DFT results

Nb2Sn2PtS10 in #164
functional: rev-vdW-DF2
formation energy: -0.74 eV atom⁻¹

Bi3Rh4Ti4As in #215
functional: SOGGA
formation energy: -0.58 eV atom⁻¹

SnIr in #63
functional: r²SCAN
formation energy: -0.27 eV atom⁻¹

ordered Pt2CuIn0.5Ga0.5 in #139
functional: LAK
formation energy: -0.46 eV atom⁻¹

TiLi2Ag2S4 in #39
functional: MS-B86bl
remark: doubtful: it includes the strain energy of another functional's geometry
formation energy: -0.87 eV atom⁻¹

Ti4AuAl3 in P4/mmm
functional: SevenNet-l3i5 (machine-learned potential)
formation energy: -0.44 eV atom⁻¹

In2Ga2Sn3 in P-1
functional: r²SCAN
formation energy: 0.11 eV atom⁻¹

AuPdSb4 in #123
functional: GGA-PBEsol
formation energy: -0.13 eV atom⁻¹

CuInSn in R-3m
functional: SOGGA11
formation energy: -0.11 eV atom⁻¹

La4In5Se13 in Pbam
functional: r²SCAN+D4
formation energy: -1.43 eV atom⁻¹

FeRbCs2F6 in #87, magnetic ordering: ferromagnetic
functional: GGA-PBEsol
formation energy: -2.63 eV atom⁻¹

Sc2KRbAs2O in #107
functional: GGA-PBEsol
formation energy: -1.53 eV atom⁻¹

ordered Ga0.5Al0.5P0.5Sb0.5 in #26
functional: PET-OMat-S (machine-learned potential)
formation energy: -0.28 eV atom⁻¹

Sn2PtS4Se2 in C2/m
functional: HSE06+D3(BJ)
remark: doubtful: it includes the strain energy of another functional's geometry
formation energy: -0.54 eV atom⁻¹

NiIrP in #129
functional: TM
formation energy: -0.47 eV atom⁻¹

Al2Mg3S5Se in #146
functional: r²SCAN
formation energy: -1.43 eV atom⁻¹

NbW3S2Se6 in P-6m2
functional: DFT-LDA
remark: doubtful: it includes the strain energy of another functional's geometry
formation energy: -0.73 eV atom⁻¹

Mg2HgSeTe2 in #21
functional: r²SCAN-L
remark: doubtful: it includes the strain energy of another functional's geometry
formation energy: -0.70 eV atom⁻¹

ZnPb3S4 in #166
functional: r²SCAN+SOC
remark: doubtful: it includes the strain energy of another functional's geometry
formation energy: -0.54 eV atom⁻¹

WNiSb2 in #194
functional: HSE
formation energy: 0.16 eV atom⁻¹

MoLaO4 in #88
functional: r²SCAN
formation energy: -2.93 eV atom⁻¹

Mo5MgSe8 in #216
functional: GGA-PBEsol
formation energy: -0.29 eV atom⁻¹

MgHfRh4Zn2 in I4mm
functional: r²SCAN
formation energy: -0.73 eV atom⁻¹

FeRhMnHf in #216
functional: r²SCAN
formation energy: -0.36 eV atom⁻¹

Cd2Pb3Se2Te3 in #160
functional: PET-OMat-S (machine-learned potential)
formation energy: -0.42 eV atom⁻¹

TiLu2CaP4 in #10
functional: r²SCAN
formation energy: -1.43 eV atom⁻¹

AgBSe2 in #122
functional: r²SCAN
formation energy: -0.13 eV atom⁻¹

GeSe3 in #11
functional: DFT-LDA
formation energy: -0.07 eV atom⁻¹

AlAuLa in #187
functional: RPA@r²SCAN
formation energy: -0.69 eV atom⁻¹

AlMg5Ag4 in #123
functional: HSE
remark: doubtful: it includes the strain energy of another functional's geometry
formation energy: -0.16 eV atom⁻¹

carbon diselenide (CSe2) in #136, relaxed from P42/mnm
functional: SG4
remark: doubtful: it includes the strain energy of another functional's geometry
formation energy: 0.81 eV atom⁻¹

Fe3Gd2Tb2C6 in #166
functional: PBE+U
formation energy: 0.50 eV atom⁻¹